DFT results

Q: What does harmonic transition-state theory on RPBE//rev-vdW-DF2 give for the elementary step chain-C6* → CCCC* + C2* over Rh(111) (chain-C6: a chain of bare carbon atoms)?
A: The log10 of the forward rate coefficient in s⁻¹ at 200 °C is -4.8, the log10 of the forward rate coefficient in s⁻¹ at 300 °C is -1.8, the log10 of the forward rate coefficient in s⁻¹ at 400 °C is 0.3 and the log10 of the reverse rate constant in s⁻¹ at 300 °C, per site at unit coverages is 1.7.

Task: estimate the RPBE//rev-vdW-DF2 result for an adlayer of SiH on Co/Si-terminated CoSi2(110) (1.21 nm² cell) (remark: not checked against measurements; at best metastable in rev-vdW-DF2).
Answer: mean formation energy per adsorbate at 12.4 per nm², against SiH4(g) and H2(g) -0.17 eV, mean formation energy per adsorbate at 13.2 per nm², against SiH4(g) and H2(g) -0.06 eV and mean formation energy per adsorbate at 14.0 per nm², against SiH4(g) and H2(g) 0.01 eV

Task: estimate the HSE06 on r2SCAN geometries result for a Zn atom (bonded to 4 O; 3.62 Å from the defect) at interstitial H (charge -1; as a hydroxyl; nearest metals Zn at 2.4 Å, Zn at 2.5 Å, In at 2.5 Å, In at 2.9 Å and In at 3.3 Å) in amorphous oxide with a metal composition of In:Ga:Zn = 5:1:3 (remark: such values missed their lab check; a learned potential made the glass; it may ionize in a larger cell; metals trap two of the electrons, and in HSE06 such forms are almost never as stable as charge +1; includes a lasting rearrangement of the glass).
Answer: C_Q (e²qQ/h) of ⁶⁷Zn 21.2 MHz

Q: What does r²SCAN give for grain boundary diffusion of Bi along the Σ5 (310)[001] symmetric tilt grain boundary in fcc Cu (remark: this method missed its lab check; may depend on the cell's width)?
A: The Q ∥ [001] (incl. any defect formation) is 1.56 eV, the Q ∥ [1-30] (incl. any defect formation) is 1.74 eV, the activation energy in the easiest direction minus the bulk value is 0.10 eV and the activation energy in the easiest direction minus the bulk value, plus the segregation energy is -1.56 eV.

Q: What does rev-vdW-DF2 give for 4 Ti atoms clustered on an α-cristobalite SiO2(101) surface having 4.9 single surface hydroxyls (one OH per Si) per nm² (unreacted with the surface) (remark: the same calculation in r2SCAN+rVV10 missed its lab check; may include a change of the surface itself; rests on an intact structure that is metastable against reacting with the surface; the flat form isn't level)?
A: The energy of the heaped or upright form less the flat-lying form is -0.53 eV.

Task: estimate the HSE06 result for Be on Al's site next to a vacancy of Al in wurtzite AlN (P63mc) (net spin 2 μB at charge +2 and 1 μB at charge +1) (remark: the same atoms are lower as another defect).
Answer: (1+/2+) defect level above the top of the valence band 0.84 eV and (1+/2+) defect level below the bottom of the conduction band 4.75 eV

Task: estimate the LDA result for Ruddlesden-Popper Ba3Ti2O7 ((001) film at +2% biaxial strain, space group Fmm2, the ideal Ruddlesden-Popper cell's axes a ≤ b, single domain at 0 K and fixed strain) (remark: the same calculation in r2SCAN+rVV10 missed its lab check; the cell is polar, so this may be a frozen ferroelectric's response).
Answer: out-of-plane differential permittivity averaged over fields from −1 to +1 MV/cm 23.2, out-of-plane induced polarization at 1 MV/cm 1.97 μC/cm2 and energy-storage density W at 1 MV/cm normal to the film 0.99 J/cm³

Q: What does one-shot HSE06 on r2SCAN+rVV10 orbitals and geometries give for a polar o-phase (Pca21) ZrO2 (011) film with 4 layers of metal ions and vacuum on both sides (polar axis c, with 1 × (F⁻ added on the positive face and O replaced by F on the negative face) per 38 Å² cell) (remark: not checked against measurements; rough, as the bare film leaves this phase)?
A: The energy change relative to the clean slab per surface charge pair added, with HF uptake and H2O release (negative if favourable) is -1.628 eV.